Computed values

With LAK on r2SCAN geometries, we obtain for the metal atom (of those within 4 Å) whose 1s level changes most at interstitial H (charge +1) in non-crystalline In-Ga oxide of metal composition In:Ga = 1:1 (remark: such values missed their lab check, which had only other elements; a learned potential made the glass; some sites include a lasting rearrangement of the glass) an absolute value of C_Q(¹¹⁵In), averaged over 19 In-occupied sites of 215 MHz, a lowest absolute value of C_Q(¹¹⁵In) across 19 sites occupied by indium of 67 MHz, an unsigned quadrupolar coupling C_Q of the ¹¹⁵In nucleus, greatest value among 19 sites where the species is In of 338 MHz, a standard deviation (1σ) of the magnitude of the ¹¹⁵In quadrupolar coupling constant C_Q over 19 In sites of 75 MHz, an unsigned ¹¹⁵In QCC (C_Q), avg. of the 13 sites with In–O CN of 5 of 227 MHz and an unsigned ¹¹⁵In QCC (C_Q), avg. of the 5 sites with In–O CN of 6 of 166 MHz.